DFT results

[PET-OMat-S (machine-learned potential)] tetragonal Ru4CoPtAl6 (P4/mmm, tetragonal), -1% biaxial strain parallel to (001): volume per atom = 13 Å^3/atom